Simulation summary

tetragonal ZrO₂:Ca,W (P42/nmc, 3.12% Ca and 3.12% W relative to all cations) (unstressed, disorder represented by a single Zr₃₀CaWO₆₄ quasirandom cell) was studied in r2SCAN+rVV10, where its effective coordination number of Ca equals 7.7, its mean bond distance of Ca to its bonded neighbours equals 2.344 Å, its effective coordination number of Zr equals 6.6, its mean bond distance of Zr to its bonded neighbours equals 2.152 Å, its effective coordination number of W equals 4.1 and its mean bond distance of W to its bonded neighbours equals 1.825 Å.